DFT results

We ran LDA on Ac4 Br1 Cl1 N2 O2 (space group Cm, no. 8) (remark: doubtful: it includes the strain energy of another functional's geometry) and found that its ΔH_mix relative to Ac2NOCl (P3m1) and Ac2NOBr (P3m1) is 4.204 meV/atom.